Calculated properties

DFT (r2SCAN) gives an N dangling bond (backed by three Ga) with O in place of the N near the interface of Al2SiO5 on GaN(0001) (1.2 Å from the Al2SiO5/N-face GaN(000-1) interface (interface 2), on the GaN side) (remark: one site in one model; not checked against measurements) a passivation reaction energy (negative if exothermic) exchanging atoms with O2 molecules and N2 molecules (Fermi level at mid-gap of GaN) of -4.23 eV.